DFT results

With r²SCAN, we obtain for LiCaBi (P4/nmm) a magnetic moment of 0.00 Bohr magnetons per atom.
Calculations on manganese(III) oxide hydroxide (Pmn2_1) with r²SCAN+rVV10 yield a computed direct gap Eg^dir of 1.41 eV.